Compound & Symmetry & Method & Remark & r²SCAN adsorption energy difference ΔE_O − ΔE_CO [eV] \\
\hline
tetrapalladium sulfide & P-421c, no. 114 & r2SCAN meta-GGA & +2.93 eV and +3.15 eV on other faces & 3.149 \\
PtRh & R-3m, no. 166 & r2SCAN meta-GGA & +2.30 eV on another face & 2.715 \\